Simulation summary

rhombohedral NaCuF$_2$ [R$\bar{3}$m]; r2SCAN; electron band mass 1.16 m0
tetragonal Mo$_2$PtNi [P4/mmm]; PBEsol; compression modulus 281 GPa
tetragonal RbCsMgBrCl$_3$ [I4mm]; TASK; electron band mass 0.51 m0
tetragonal CaOsO$_4$ [I4$_1$/a]; r2SCANh; theoretical E$_{gap}$ 1.63 eV
monoclinic CoPtSe$_4$ [P2/m], +3% uniaxial strain along [010]; HSE06; electronic density of states near the Fermi level (within about 0.2 eV) 0.238 states/eV per atom
orthorhombic CaAu$_2$ [Imma]; OFR2 (remark: doubtful: it includes the strain energy of another functional's geometry); heat of formation -0.70 eV per atom
cubic MgPdNiIn [F$\bar{4}$3m]; BLYP; theoretical E$_{gap}$ 0.00 eV
trigonal YSc$_4$GaN$_6$ [P$\bar{3}$m1]; PET-OMAD-S (machine-learned potential); heat of formation -1.70 eV per atom
TiZn5 [Cmmm], on the lattice of HfZn5; PBEsol; lowest zone-centre optic mode frequency (negative when imaginary) 96.93 cm-1
trigonal Ge$_4$Si$_3$C [P3m1]; LDA; electronic density of states near the Fermi level (within about 0.2 eV) 0.086 states/eV per atom
orthorhombic Al$_2$SSe$_2$ [Imm2]; r2SCAN+D3(BJ); hole conductivity effective mass (directional harmonic mean) 1.219 m0
MoTaC2 [P63/mmc], on the lattice of MoVC2; EV93; electronic density of states near the Fermi level (within about 0.2 eV) 0.451 states/eV per atom